Simulation summary

formula; space group; case; functional; remark; result
monoclinic Cs2Hg3I8·H2O; Cm; -; DFT-HSE06; -; "optical permittivity ε_opt 4.11; index of refraction (n) 2.03; linear birefringence 0.070; sub-gap reflectivity R 0.115; electronic polarizability 71.0 Å³ per formula unit"
monoclinic ytterbium tantalate; P2/c; -; DFT-r2SCAN; -; "vibrational contribution to the free energy at 50 K 67 meV atom⁻¹; vibrational contribution to the free energy at 100 K 65 meV atom⁻¹; vibrational contribution to the free energy at 200 K 55 meV atom⁻¹; vibrational contribution to the free energy at 298 K 38 meV atom⁻¹; vibrational contribution to the free energy at 600 K -51 meV atom⁻¹; vibrational contribution to the free energy at 1000 K -224 meV atom⁻¹"
orthorhombic Na2PtSe2; Cmc21; evaluated at temperature T = 300 K; DFT-r2SCAN; -; "median group velocity of heat-carrying phonons along the direction of lowest thermal conductivity 1.1 km/s; median lifetime of heat-carrying phonons along the direction of lowest thermal conductivity 12 ps"
Nb14S5; Pnma; -; DFT-r2SCAN; -; "vibrational contribution to the free energy at 50 K 39 meV atom⁻¹; vibrational contribution to the free energy at 100 K 37 meV atom⁻¹; vibrational contribution to the free energy at 200 K 23 meV atom⁻¹; vibrational contribution to the free energy at 298 K -1 meV atom⁻¹; vibrational contribution to the free energy at 600 K -116 meV atom⁻¹; vibrational contribution to the free energy at 1000 K -327 meV atom⁻¹"
hexagonal CsLuS2; P63/mmc; evaluated at temperature T = 300 K; r2SCAN+rVV10; -; "κ_lat (a axis) 5.2 W/(m K); κL along b 5.2 W/(m K); κph ∥ c 2.9 W/(m K)"
monoclinic CASN; P21; -; DFT-r2SCAN; signs depend on the cell's orientation; "e34 coefficient 0.58 C/m²; e36 coefficient 0.07 C/m²"
α-copper(II) iodate; -; -; r2SCAN and HSE06; -; static dielectric constant 8
tetragonal AsGa4Sb3; I-42m; -; r2SCAN+rVV10; -; "percent a-axis strain at 1% volumetric strain 0.34; Δc/c0 in percent at a ΔV/V0 of 1% 0.33"